Calculated properties

r²SCAN+rVV10 predicts that the reaction O-[C8H11O2Si]* + HfCp(NMe2)3 → O-Hf(C5H5)(NMe2)2* + [C8H11O2Si]NMe2* (HfCp(NMe2)3 = (cyclopentadienyl)tris(dimethylamido)hafnium) at a full inhibitor layer of trimethoxy(phenyl)silane (bound by SiPh(OMe)3 + H* → SiC8H11O2* + CH4O; 2.5 per nm²), less one molecule per cell, on amorphous HfO2 with 6.7 OH per nm² (1.19 nm² cell) (remark: an unconfirmed saddle; one patch of a glass that a learned potential made; other bonds change too; the reference layer relaxed to a lower form) has a transition-state Bader charge of the reacting O atom of -1.33 e, a transition-state Bader charge of the reacting Si atom of 3.15 e, a transition-state Bader charge of the reacting Hf atom of 2.44 e and a transition-state Bader charge of the reacting N atom of -1.46 e.